Calculated properties

At the r2SCAN+rVV10 level, WPt2Ni2 [C2/m, monoclinic] shows a density of states N(E) averaged over approximately EF ± 0.2 eV of 0.735 states/eV per atom.
According to vdW-DF, the (10-11) surface of Ir2PdSn4 [R-3m] (7.2 Å film) has a density of states N(E) averaged over approximately EF ± 0.2 eV of 0.533 states/eV per atom.
According to TASK, the (11-20) surface of Sc4ZnC2Bi [P-6m2] (8.4 Å film) has a density of states N(E) averaged over approximately EF ± 0.2 eV of 0.513 states/eV per atom.
According to WC, the (110) surface of RhNi4Cu4 [I4/mmm] (10.7 Å film) has a density of states N(E) averaged over approximately EF ± 0.2 eV of 1.386 states/eV per atom, a spin polarisation near the Fermi level of -43.14 % and a largest on-site spin moment of 0.565 μB.
At the r2SCAN level, the (111) surface of Rh3Ga [Pm-3m] (13.1 Å film) shows a density of states N(E) averaged over approximately EF ± 0.2 eV of 1.169 states/eV per atom.
At the HSE06 level, the (110) Ca5AuZn4 surface [P4/mmm, tetragonal] (10.2 Å thick film) shows a density of states N(E) averaged over approximately EF ± 0.2 eV of 0.670 states/eV per atom.
According to r2SCAN, the (110) surface of V3PN [Cmcm] (5.9 Å film) has a density of states N(E) averaged over approximately EF ± 0.2 eV of 0.763 states/eV per atom.
At the PBEsol level, the (101) surface of Mg4IrCu [P4/mmm] (9.1 Å film) shows a density of states N(E) averaged over approximately EF ± 0.2 eV of 0.415 states/eV per atom.
At the r2SCAN+SOC level, the (010) surface of Mg3In2Ga [Cmmm] (20.4 Å film) shows a density of states N(E) averaged over approximately EF ± 0.2 eV of 0.389 states/eV per atom.
At the r2SCAN level, the (100) Nb2Al3 surface [C2/m, monoclinic] (3.5 Å thick film) shows a density of states N(E) averaged over approximately EF ± 0.2 eV of 0.668 states/eV per atom.
At the r2SCAN+SOC level, the (100) TaMo6 surface [I4/mmm, tetragonal] (6.3 Å thick film) (remark: doubtful: the cells may differ in a second way, such as a distortion that only some of them made, so their differences needn't come from the stated change) shows a density of states N(E) averaged over approximately EF ± 0.2 eV of 0.940 states/eV per atom.
At the PBEsol level, the (100) surface of HfRu2Si2 [I4/mmm] (4.0 Å film) shows a density of states N(E) averaged over approximately EF ± 0.2 eV of 1.004 states/eV per atom.
According to LDA, V3Mn [Fm-3m, cubic] has a density of states N(E) averaged over approximately EF ± 0.2 eV of 1.009 states/eV per atom and an average Fermi velocity of 4.211 10⁵ m/s.
At the PBEsol level, the (100) YScTe surface [P4/nmm, tetragonal] (6.3 Å thick film) shows a density of states N(E) averaged over approximately EF ± 0.2 eV of 1.196 states/eV per atom.
At the PBEsol level, a (001) slab of CaRhSn2 (~15 Å thick, outermost Sn replaced by In) (remark: doubtful) shows a density of states N(E) averaged over approximately EF ± 0.2 eV of 0.510 states/eV per atom.
According to r2SCAN-L, LaCo2Ga5 [Immm, orthorhombic] has a density of states N(E) averaged over approximately EF ± 0.2 eV of 0.532 states/eV per atom.
According to HISS+SOC, a two-dimensional crystal of ZrNbSe4 [P2/m, monoclinic] (1 layer thick) has a density of states N(E) averaged over approximately EF ± 0.2 eV of 0.355 states/eV per atom.
According to PBEsol, the (010) surface of Pt2NiCuAl6 [Cm] (4.1 Å film) (remark: doubtful) has a density of states N(E) averaged over approximately EF ± 0.2 eV of 0.493 states/eV per atom.
At the PBEsol level, Nb2Fe [I4/mcm, tetragonal] shows a density of states N(E) averaged over approximately EF ± 0.2 eV of 1.095 states/eV per atom, an arithmetic mean of the Voigt and Reuss shear moduli of 56.73 GPa, a VRH Young's modulus of 156.3 GPa, a C11 of 290.5 GPa, a C12 of 192.0 GPa and a C13 of 159.7 GPa.
According to PBEsol, the (010) surface of Fe4ZnGa [C2/m] (6.0 Å film) has a density of states N(E) averaged over approximately EF ± 0.2 eV of 0.778 states/eV per atom, a spin polarisation near the Fermi level of -28.17 % and a largest on-site spin moment of 2.522 μB.
At the WC level, Ti2MoSb [P4/mmm, tetragonal] shows a density of states N(E) averaged over approximately EF ± 0.2 eV of 0.833 states/eV per atom and an average Fermi velocity of 3.011 10⁵ m/s.
According to PBEsol, the (110) V4Co5 surface [I4/mmm, tetragonal] (10.7 Å thick film) has a density of states N(E) averaged over approximately EF ± 0.2 eV of 1.260 states/eV per atom.
At the PBEsol level, the (100) BaMg2AgZn surface [I4mm, tetragonal] (4.6 Å thick film) (remark: doubtful) shows a density of states N(E) averaged over approximately EF ± 0.2 eV of 0.627 states/eV per atom.
According to r2SCAN+rVV10, the (10-10) La3CoAl3Si2 surface [P-62m, hexagonal] (18.4 Å thick film) has a density of states N(E) averaged over approximately EF ± 0.2 eV of 0.479 states/eV per atom.